Simulation summary

Within r2SCAN ΔSCF on r2SCAN+rVV10 geometries, a Cl atom (in Cl4W; bonded to W, and to 2 W of the surface) of reacted WCl6 (split into Cl4W (on W) and 2 × Cl (on W)) on clean W(110) (surface coverage 0.88 nm⁻²) (remark: not checked against measurements; other products may be lower) is found to have a Cl 2p3/2 binding energy shift relative to Cl bonded to W in gas-phase WCl6 (work function of the adsorbate-free surface added) of -1.35 eV, a Cl 2p3/2 BE shift, initial-state part (adsorbate-free surface WF added, reference: Cl bonded to W in gas-phase WCl6) of 0.90 eV and a Cl 2p3/2 BE shift due to final-state effects, referenced to Cl bound to W in WCl6 vapor (WF of the adsorbate-free surface added to the BE) of -2.25 eV.
Within HSE06 ΔSCF on r2SCAN geometries, C on B's site next to Si on B's site in h-BN (space group P63/mmc) (at the measured lattice, charge 0, atom: N with 1 C at 1.33 Å, 1 B at 1.47 Å and 1 Si at 1.82 Å, 1.3 Å from the defect) (remark: such values missed their lab check) is found to have a N 1s core-level shift (CLS) referenced to the ideal bulk crystal of 0.65 eV.